Within r2SCAN meta-GGA, Ba2Mn2FeCoP4 (C222) (at 3 GPa) is found to have a largest Co–ligand distance in the first coordination shell of 2.197 Å and a volume change of -3.006 %.
orthorhombic LaCo3Pd2 (No. 65) (-2% uniaxial strain along [010]) was studied in r2SCAN meta-GGA, where its largest Co–ligand distance in the first coordination shell equals 2.657 Å and its average lateral strain equals 0.850 %.
Within r2SCAN meta-GGA, orthorhombic RuCoAl (No. 63) (-0.8% biaxial strain in the (001) plane) is found to have a largest Co–ligand distance in the first coordination shell of 2.984 Å and a perpendicular strain ε_⊥ along the (001) normal of 0.489 %.
Within r2SCAN meta-GGA, monoclinic La2CoRh2Ni (No. 12) (+1.6% uniaxial strain along [010]) is found to have a largest Co–ligand distance in the first coordination shell of 2.638 Å and an average lateral strain of -0.569 %.
orthorhombic Hf2CoN (No. 63) (-2.4% uniaxial strain along [010]) was studied in r2SCAN meta-GGA, where its largest Co–ligand distance in the first coordination shell equals 2.841 Å and its average lateral strain equals 0.765 %.
orthorhombic Co4AlIn2Ge (No. 47) (+3% biaxial strain in the (001) plane) was studied in r2SCAN meta-GGA, where its largest Co–ligand distance in the first coordination shell equals 3.100 Å and its perpendicular strain ε_⊥ along the (001) normal equals -2.207 %.
orthorhombic Zr2NbCo2 (No. 71) (+2.4% biaxial strain in the (001) plane) was studied in r2SCAN meta-GGA, where its largest Co–ligand distance in the first coordination shell equals 2.563 Å and its perpendicular strain ε_⊥ along the (001) normal equals -2.209 %.
monoclinic Nb10CoRh (No. 12) (+3% biaxial strain in the (100) plane) was studied in GGA-PBEsol, where its largest Co–ligand distance in the first coordination shell equals 2.803 Å and its perpendicular strain ε_⊥ along the (100) normal equals -3.045 %.